Calculated properties

At the r2SCAN+rVV10 level, cubic Na2BaPb (Fm-3m) shows a magnetic moment of 0.00 μB per atom.

According to DFT-r2SCAN, Cs2Pt3As4 (Fmmm) has a volume of 31.9 Å³ per atom.